compound	space group	system	method	remark	result
PtPd$_{5}$(11$\bar{2}$0) surface	P$\bar{6}$m2	film 4.1 angstroms in thickness	r2SCAN	-	mean distance to the nearest neighbour 2.629 Å; distance between the film's outermost nuclei 2.640 Å; shortest distance between two atoms 2.515 Å
H$_{4}$FeO$_{2}$Br$_{2}$	C2/m	Cr$_\text{Fe}$, 1 of 5 replaced	HSE06	doubtful: it includes the strain energy of another functional's geometry	substitution energy -0.48 eV
MoNb3CN2	Immm, no. 71	-	WC	-	computed band gap 0.00 eV
MgLa$_{2}$Ni$_{4}$Sb$_{3}$	P$\bar{4}$m2	neutral V$_\text{La}$, supercell of 30 atoms	HSE06	-	density of states within about 0.4 eV of the Fermi level 0.392 states/eV per atom